{"formula": "rhombohedral Ti8O13", "sg": "R-3, No. 148", "xc": "Boltzmann equation in r²SCAN", "mean width of the phonons, as a share of their frequency, at 600 K by the Boltzmann equation in r2SCAN [%]": 9.75}
{"formula": "cubic Y3In5O12", "sg": "Ia-3d, No. 230", "case": "temperature: 600", "xc": "Boltzmann equation in r²SCAN", "mean width of the phonons, as a share of their frequency, at 600 K by the Boltzmann equation in r2SCAN [%]": 10.70}